{"formula": "LaRhS (lanthanum rhodium sulfide)", "sg": "P6̄m2", "xc": "r2SCAN meta-GGA", "electrons per atom (filled shells, La 5d)": 2.0, "band centre from the Fermi level (filled shells, La 5d) [eV]": -3.28, "electrons per atom (filled shells, La 4f)": 0.3, "band centre from the Fermi level (filled shells, La 4f) [eV]": -1.98, "electrons per atom (filled shells, Rh 4d)": 8.4, "band centre from the Fermi level (filled shells, Rh 4d) [eV]": -2.24}
{"formula": "Y₃MgN (yttrium magnesium nitride)", "sg": "Cmmm", "xc": "r2SCAN meta-GGA", "shear modulus [GPa]": 46.0, "Young's modulus [GPa]": 113, "Poisson ratio": 0.23, "density [g/cm³]": 4.31, "hydrostatic bulk modulus [GPa]": 68.4, "universal anisotropy index": 0.55}
{"formula": "LaAc(BO₃)₂", "sg": "C2/c", "xc": "r2SCAN shifted to the HSE06 gap", "refractive index at long wavelengths": 1.79, "electronic permittivity": 3.20, "refractive index at 589 nm": 1.81, "birefringence at long wavelengths": 0.068, "birefringence at 589 nm": 0.071, "Abbe number": 59}
{"formula": "RuBrF4", "sg": "P1", "xc": "r2SCAN+rVV10", "computed least direct gap [eV]": 0.09}
{"formula": "Pb2In(PO4)(P2O7)", "sg": "P21/c", "xc": "r2SCAN meta-GGA", "computed least direct gap with spin-orbit coupling [eV]": 4.48}
{"formula": "Rb₂K₂PdO₄ (rubidium potassium palladium oxide)", "sg": "C2/m", "xc": "HSE06 hybrid DFT", "computed least direct gap [eV]": 1.49}
{"formula": "FeCo₃Pt intermetallic", "sg": "P2₁/m", "xc": "r2SCAN meta-GGA", "volume [Å³ per atom]": 12.1}
{"formula": "YMgPd intermetallic", "sg": "P6̄2m", "xc": "r2SCAN meta-GGA", "resistivity times mean free path along worst axis [×10⁻¹⁶ Ω m²]": 25.4}